DFT results

LAK on r2SCAN geometries predicts that an O atom (bonded to 3 In; 3.69 Å from the defect) at an O vacancy holding one H (charge -1; as H on metal; the missing O was bonded to 2 In and 2 Zn; nearest metals Zn at 1.7 Å, In at 1.9 Å, Zn at 2.2 Å, In at 2.4 Å and Zn at 3.3 Å) in amorphous In-Ga-Zn oxide (In:Ga:Zn = 3:1:1) (remark: such values missed their lab check; a learned potential made the glass; it may ionize in a larger cell; metals trap two of the electrons, and in HSE06 such forms are almost never as stable as charge +1) has a nuclear quadrupole coupling constant C_Q of ¹⁷O of 4.56 MHz.
r2SCAN+rVV10 predicts that a wurtzite Al<sub>0.67</sub>Sc<sub>0.33</sub>N(0001) capacitor with short-circuited Mo(110) electrodes (8 cation planes thick, ordered alloy with zigzag chains of the rarer cation, bcc Mo strained to fit the film, single domain, with In in place of all the outermost cations at its top interface, polarized toward the top interface) (remark: not checked against measurements; an interface reacted) has a fraction of the bulk out-of-plane polarization retained at the center of the film of 100 %.
r2SCAN+rVV10 gives the band of the symmetric C-H stretch of CH3 bonded to Si (one mode per cell) at the reacting site after the step SiH3CH3(g) → SiH2CH3* + H* (at an adatom and the nearest rest atom (bare Si and bare Si)) on clean Si(111)-2×2 with adatoms (1.5 nm² cell) (remark: not checked against measurements; the product may have lower forms) an infrared intensity I<sub>⊥</sub> (per cell, field perpendicular to the surface plane) of 1.3 km/mol.
r2SCAN gives an O atom (of a hydroxyl; neighbours In at 2.12 Å (which has 6 O), In at 2.18 Å (6 O); H at 1.007 Å; 1.01 Å from the defect) at interstitial H (charge -1; as a hydroxyl; nearest metals In at 2.5 Å, In at 2.7 Å, In at 2.8 Å, In at 2.8 Å and In at 3.1 Å) in amorphous indium-zinc oxide (1:1 In:Zn) (remark: such values missed their lab check; a learned potential made the glass; it may ionize in a larger cell; metals trap two of the electrons, and in HSE06 such forms are almost never as stable as charge +1) a nuclear quadrupole coupling constant C_Q of ¹⁷O of 5.18 MHz and an electric field gradient asymmetry parameter of 0.44.
HSE06 predicts that Ge on Al's site next to Zn on Al's site in alpha-Al2O3 (R-3c) (charge -1, spin 1/2, about C3 symmetry, nucleus: Zn with 6 O at 1.93 to 2.22 Å, part of the defect, 2.8 Å from the atom with the most spin) (remark: this charge is never the stable one; the isotropic part lacks core polarization) has a ⁶⁷Zn isotropic hyperfine interaction A<sub>iso</sub> of -1.14 MHz and an axial hyperfine parameter b(⁶⁷Zn) (where A∥ = a + 2b) of 0.10 MHz.
RPBE//r2SCAN+rVV10 gives the reaction N(surface) + 1/2 O2(g) → O(surface) + 1/2 N2(g) on initially clean NbN(100) with 7.7 nm⁻² N exchanged for O (0.78 nm^2 surface supercell) (remark: not checked against measurements; a rebuilt layer, which a real surface needn't reach) an average reaction energy from zero to this coverage of -2.08 eV.
HSE06 on r2SCAN geometries gives an In atom (neighbours O at 2.03, 2.22, 2.29 and 2.30 Å; nearest metal In at 3.06 Å; 3.48 Å from the defect) with the most spin in its sphere at an O vacancy holding one H (charge 0; as H on metal; the missing O was bonded to 2 In and 1 Ga; nearest metals Ga at 2.1 Å, In at 2.4 Å, In at 2.8 Å, In at 3.2 Å and In at 3.5 Å) in amorphous mixed oxide of indium, gallium and zinc in the atomic proportions 10:1:1 (remark: not checked against measurements; a learned potential made the glass; it may ionize in a larger cell; this method's Ga and In couplings were 30 to 70% too small in two measured radicals; the isotropic part lacks core polarization; this form is never the stable one in HSE06) an isotropic hyperfine constant A<sub>iso</sub> of ¹¹⁵In of 6374 MHz, a principal value of A(¹¹⁵In) with the smallest magnitude of 6283 MHz, an intermediate-magnitude principal value of the ¹¹⁵In hyperfine tensor of 6289 MHz and a ¹¹⁵In hyperfine coupling tensor principal component (largest in magnitude) of 6550 MHz.
harmonic transition-state theory on r2SCAN+rVV10//rev-vdW-DF2 predicts that the surface dissociation step CH<sub>3</sub>NH<sub>2</sub>* + * → CH<sub>3</sub>NH* + H* on Al/Ru-terminated RuAl(110) (remark: the same calculation in rev-vdW-DF2 missed its lab check on barriers; the slab's lower magnetic state isn't used) has a log₁₀ of the forward rate constant k<sub>f</sub> (s⁻¹) at 200 °C of 2.5, a log₁₀ of the forward rate constant k<sub>f</sub> (s⁻¹) at 300 °C of 4.3, a log₁₀ of the forward rate constant k<sub>f</sub> (s⁻¹) at 400 °C of 5.6, a log10 of the reverse rate coefficient in s⁻¹ per surface site at 300 °C, for unit coverages of the reacting species of 0.8 and a log₁₀ of the surface reaction probability per collision from the gas phase at 300 °C of -1.1.
ωB97X-D3(BJ) predicts that the protolysis of Al(CH<sub>3</sub>CH(CH<sub>3</sub>)O)(CH<sub>3</sub>)<sub>2</sub> by N<sub>2</sub>H<sub>4</sub> in the gas phase, giving Al(CH<sub>3</sub>CH(CH<sub>3</sub>)O)(NH<sub>2</sub>NH)(CH<sub>3</sub>) and CH<sub>4</sub> has a reacting Al-C bond length in reactant 1 of 1.95 Å, a Mayer bond order of the first reactant's reacting aluminum–carbon bond of 1.08, a Hirshfeld charge of Al in the first reactant of 0.61 e, a H–N bond length (reacting bond, second reactant) of 1.02 Å and a H-N Mayer BO (reacting bond, reactant 2) of 0.99.
PBE0-D3(BJ)/SMD//B3LYP-D4 gives the aqueous reaction HOOCCOOH + W(O)2(OH)(OW(O)2(OH)) → W(O)2(OH)(OC(O)(C(O)(OH))) + W(O)2(OH)2 (undissociated molecules at 1 mol/L in pure water, no explicit solvent) (remark: checked against only a few measurements) a Gibbs free energy of reaction at 25 °C of 34.6 kJ/mol.
PBE0-D3(BJ) on r2SCAN+rVV10 geometries gives one Ar atom in a-GeSe (at one cell's bottleneck, in a ring of 10 Ge and 6 Se atoms, centred 2.32 Å from the nearest atom of the undisturbed glass, closest contact Ar to Se 2.97 Å) (remark: not checked against measurements; a learned potential made the glass; the top is approximate, as no saddle converged) an energy barrier for permeation from the gas phase to the highest saddle point on the most favourable path through the glass of 1.03 eV and a bottleneck energy of the easiest diffusion path through the glass, relative to the most stable site of 1.26 eV.
r2SCAN predicts that Mn on B's site in cubic BAs (F-43m) (in its lowest form at each charge) (remark: not checked against measurements) has a lowest of the three principal elastic dipole components, charge +1, Fermi level pinned to the VBM (positive = lattice dilation) of 9.9 eV, an intermediate principal double-force moment of the defect (elastic dipole, positive = expansive), charge +1, Fermi level at the top of the valence band of 10.5 eV and a maximum eigenvalue of the elastic dipole tensor P<sub>ij</sub> for q = +1 and E<sub>F</sub> = E<sub>VBM</sub> (positive = expansive) of 20.3 eV.
r2SCAN on r2SCAN+rVV10 geometries gives an O atom (bonded to O, and to 2 Zr of the surface) of intact adsorbed O3 on bare monoclinic ZrO2(-111) (coverage 0.75 per nm²) (remark: less sure, as electrons probably drifted into a level that the hole pulls down) a Bader charge on core-ionised O, counting the hole's positive charge of -0.37 e and an increase in the adsorbate's Bader electron population with the core hole (an overestimate of the charge transfer) of 0.43.
r2SCAN+rVV10 gives the band of the bend of OH bonded to Hf and Si (one mode per cell) at the reacting site after the step O-HfBr3* + H → O-HfBr2* + HBr (earlier: HfBr4 binds at O-H and loses Br as HBr) on α-cristobalite SiO2(101) with 4.9 single silanols per nm² (1.6 nm² cell) (remark: not checked against measurements; the product may have lower forms) an infrared intensity I<sub>⊥</sub> (per cell, field perpendicular to the surface plane) of 120 km/mol.
r2SCAN on r2SCAN+rVV10 geometries gives the reaction Ca-O + HF → Ca-F + H-O of one molecule with one Ca-O bond in amorphous CaMgSi2O6 (at one 2.26 Å bond picked as typical, with the attacked Ca bonded to 6 O, and the leaving O to 1 Si and 3 Ca at angles of 90°, 117° and 127° to the bond) (remark: the same calculation in r2SCAN+rVV10 missed its lab check on reaction energies; a learned potential made the glass; other bonds change too; the search is unsure in glasses with a metal; the molecule falls apart with no barrier; the attacked bond doesn't fully break; includes a lasting rearrangement of the glass) a reaction energy relative to the gas-phase molecule and the pristine glass (negative = exothermic) of 0.08 eV.
r2SCAN molecular dynamics predicts that the recoil ejection of Cl from the surface of initially bare monoclinic HfO2(-111), then modified (added HCl: 0.8 per nm²) (kick along the outward normal to the Cl atom, which has 3 Cl-Hf bonds to the surface and is outermost, 1.31 nm² cell at 0 K, one trajectory after a recoil of 6.194 eV) has a Cl kinetic energy perpendicular to the surface at 8.8 fs of 5.64 eV, a Cl kinetic energy perpendicular to the surface at 19.3 fs of 4.68 eV, a Cl kinetic energy perpendicular to the surface at 29.8 fs of 3.94 eV, a Cl kinetic energy perpendicular to the surface at 40.3 fs of 3.41 eV and a Cl kinetic energy perpendicular to the surface at 52.3 fs of 2.99 eV.